Computed values

compound & case & theory & remark & result \\
\hline
amorphous In-Ga oxide (In:Ga = 1:5) & O atom (bonded to 1 In and 2 Ga; 3.22 Å from the defect) at an O vacancy holding one H (charge +1; as H on metal; the missing O was bonded to 1 In and 2 Ga; nearest metals Ga at 1.6 Å, Ga at 2.0 Å, In at 2.5 Å, Ga at 3.3 Å and Ga at 3.6 Å) & LAK on r2SCAN geometries & such values missed their lab check; a learned potential made the glass & nuclear quadrupole coupling constant C_Q of ¹⁷O 4.70 MHz \\
amorphous mixed oxide of indium, gallium and zinc in the atomic proportions 2:3:1 & O atom (bonded to 1 In and 2 Ga at 1.82 to 2.27 Å), defect-free, quenched sample 6 & DFT-r2SCAN & such values missed their lab check; a learned potential made the glass & nuclear quadrupole coupling constant C_Q of ¹⁷O -4.24 MHz; EFG asymmetry parameter η 0.61 \\
amorphous In-Ga-Zn oxide (In:Ga:Zn = 3:2:1) & O atom (bonded to 1 In and 3 Ga; 3.63 Å from the defect) at an O vacancy holding two H (charge 0; as two H on metals; the missing O was bonded to 2 In and 2 Ga; nearest metals Ga at 1.6 Å, Ga at 1.9 Å, In at 2.9 Å, In at 3.4 Å and In at 3.5 Å) & HSE06 on r2SCAN geometries & such values missed their lab check; a learned potential made the glass; includes a lasting rearrangement of the glass & nuclear quadrupole coupling constant C_Q of ¹⁷O 1.98 MHz \\
amorphous indium zinc oxide with an atomic In:Zn ratio of 2:1 & O atom (bonded to 3 In and 1 Zn; 3.81 Å from the defect) at an O vacancy holding one H (charge -1; as H on metal; the missing O was bonded to 3 In; nearest metals In at 1.9 Å, In at 2.0 Å, In at 2.7 Å, Zn at 3.0 Å and Zn at 3.1 Å) & LAK on r2SCAN geometries & such values missed their lab check; a learned potential made the glass; it may ionize in a larger cell; metals trap two of the electrons, and in HSE06 such forms are almost never as stable as charge +1 & nuclear quadrupole coupling constant C_Q of ¹⁷O 3.22 MHz \\
amorphous InGaZnO4 & O atom (bonded to 2 In, 1 Ga and 1 Zn; 2.61 Å from the defect) at an O vacancy with one H 3.5 Å away (charge -1; as H on metal; the missing O was bonded to 3 In and 1 Ga; the metals nearest to the vacant site are In at 1.6 Å, In at 1.8 Å, In at 2.2 Å, Zn at 3.5 Å and Ga at 3.6 Å) & HSE06 on r2SCAN geometries & such values missed their lab check; a learned potential made the glass; metals trap two of the electrons, and in HSE06 such forms are almost never as stable as charge +1 & nuclear quadrupole coupling constant C_Q of ¹⁷O -1.09 MHz \\
amorphous In-Ga oxide (In:Ga = 1:2) & O atom (bonded to 2 In and 1 Ga; 2.33 Å from the defect) at an O vacancy (charge +2; the missing O was bonded to 2 In and 1 Ga; nearest metals Ga at 2.1 Å, In at 2.2 Å, In at 2.4 Å, Ga at 2.9 Å and Ga at 3.4 Å) & HSE06 on r2SCAN geometries & such values missed their lab check; a learned potential made the glass & nuclear quadrupole coupling constant C_Q of ¹⁷O 6.77 MHz \\
amorphous mixed oxide of indium, gallium and zinc in the atomic proportions 3:1:1 & O atom (bonded to 1 In, 1 Ga and 1 Zn; 2.40 Å from the defect) at an O vacancy (charge +2; the missing O was bonded to 2 In and 1 Ga; nearest metals Ga at 2.1 Å, In at 2.2 Å, In at 2.3 Å, In at 3.1 Å and Zn at 3.4 Å) & HSE06 on r2SCAN geometries & such values missed their lab check; a learned potential made the glass & nuclear quadrupole coupling constant C_Q of ¹⁷O 5.68 MHz \\
amorphous mixed oxide of indium, gallium and zinc in the atomic proportions 1:1:4 & O atom (bonded to 1 Ga and 3 Zn; 3.43 Å from the defect) at an O vacancy with one H 4.2 Å away (charge -1; as H on metal; the missing O was bonded to 4 Zn; the metals nearest to the vacant site are Zn at 1.5 Å, Zn at 1.7 Å, In at 2.1 Å, Zn at 2.7 Å and Zn at 3.3 Å) & LAK on r2SCAN geometries & such values missed their lab check; a learned potential made the glass; it may ionize in a larger cell; metals trap two of the electrons, and in HSE06 such forms are almost never as stable as charge +1 & nuclear quadrupole coupling constant C_Q of ¹⁷O -2.06 MHz \\
amorphous mixed oxide of indium, gallium and zinc in the atomic proportions 2:1:3 & O atom (bonded to 2 In and 2 Zn; 2.54 Å from the defect) at an O vacancy (charge 0; the missing O was bonded to 3 In and 1 Zn; nearest metals In at 1.9 Å, Zn at 2.3 Å, In at 2.4 Å, In at 2.5 Å and Zn at 2.8 Å) & LAK on r2SCAN geometries & such values missed their lab check; a learned potential made the glass; it may ionize in a larger cell & nuclear quadrupole coupling constant C_Q of ¹⁷O 1.87 MHz \\
amorphous mixed oxide of indium, gallium and zinc in the atomic proportions 5:1:6 & O atom (neighbours Ga at 1.94 Å (which has 5 O), In at 2.04 Å (6 O), In at 2.09 Å (5 O); 2.55 Å from the defect) at interstitial H (charge -1; as H on metal; nearest metals In at 1.8 Å, In at 1.9 Å, In at 2.8 Å, Ga at 3.1 Å and In at 3.5 Å) & DFT-r2SCAN & such values missed their lab check; a learned potential made the glass; usually not the lowest form at this charge; includes a lasting rearrangement of the glass & nuclear quadrupole coupling constant C_Q of ¹⁷O 5.10 MHz; EFG asymmetry parameter η 0.53 \\
amorphous gallium zinc oxide with an atomic Ga:Zn ratio of 5:1 & O atom (bonded to 2 Ga and 1 Zn; 3.34 Å from the defect) at an O vacancy (charge +2; the missing O was bonded to 3 Ga; nearest metals Ga at 1.7 Å, Ga at 2.4 Å, Ga at 2.7 Å, Ga at 2.9 Å and Ga at 3.2 Å) & HSE06 on r2SCAN geometries & such values missed their lab check; a learned potential made the glass & nuclear quadrupole coupling constant C_Q of ¹⁷O 4.82 MHz \\
amorphous In-Ga-Zn oxide (In:Ga:Zn = 5:1:3) & O atom (bonded to 3 In and 1 Zn; 3.78 Å from the defect) at an O vacancy with one H 3.7 Å away (charge +1; as H on metal; the missing O was bonded to 3 In and 1 Zn; the metals nearest to the vacant site are Zn at 1.6 Å, In at 2.1 Å, In at 2.6 Å, Zn at 3.0 Å and In at 3.0 Å) & LAK on r2SCAN geometries & such values missed their lab check; a learned potential made the glass & nuclear quadrupole coupling constant C_Q of ¹⁷O -1.16 MHz \\
amorphous-phase Ga$_2$O$_3$ & O atom (bonded to 3 Ga; 2.91 Å from the defect) at an O vacancy (charge 0; the missing O was bonded to 3 Ga; nearest metals Ga at 1.6 Å, Ga at 1.7 Å, Ga at 1.8 Å, Ga at 3.2 Å and Ga at 3.4 Å) & DFT-r2SCAN & such values missed their lab check; a learned potential made the glass & nuclear quadrupole coupling constant C_Q of ¹⁷O 5.64 MHz; EFG asymmetry parameter η 0.41 \\
amorphous indium gallium oxide with an atomic In:Ga ratio of 1:1 & O atom (bonded to 1 In and 2 Ga; 3.78 Å from the defect) at interstitial H (charge +1; as a hydroxyl; nearest metals In at 2.5 Å, Ga at 2.5 Å, Ga at 2.7 Å, Ga at 3.1 Å and Ga at 3.1 Å) & HSE06 on r2SCAN geometries & such values missed their lab check; a learned potential made the glass; includes a lasting rearrangement of the glass & nuclear quadrupole coupling constant C_Q of ¹⁷O 5.41 MHz \\
amorphous In-Zn oxide (In:Zn = 5:1) & O atom (bonded to 3 In; to 4 In without the defect; 2.52 Å from the defect) at interstitial H (charge -1; as H on metal; nearest metals In at 1.7 Å, In at 2.5 Å, In at 3.1 Å, In at 3.3 Å and In at 3.4 Å) & DFT-r2SCAN & such values missed their lab check; a learned potential made the glass; usually not the lowest form at this charge; includes a lasting rearrangement of the glass & nuclear quadrupole coupling constant C_Q of ¹⁷O 5.25 MHz; EFG asymmetry parameter η 0.66 \\
amorphous mixed oxide of indium, gallium and zinc in the atomic proportions 1:1:2 & O atom (bonded to 2 Ga and 1 Zn at 1.84 to 2.01 Å), defect-free, quenched sample 7 & DFT-r2SCAN & such values missed their lab check; a learned potential made the glass & nuclear quadrupole coupling constant C_Q of ¹⁷O 5.37 MHz; EFG asymmetry parameter η 0.48 \\